{"compound": "[Al(CH3CH(CH2)CH3)2Cl] adsorbed on the RuAl(110) slab with both Al and Ru in its terminating layer", "method": "rev-vdW-DF2", "length of the Al–H bond in the adsorbed state [Å]": 2.02, "r_max(C–C), adsorbate-internal bonds [Å]": 1.54, "longest C–H bond in the adsorbed species [Å]": 1.15, "length of the Al–Cl bond in the adsorbed state [Å]": 2.25}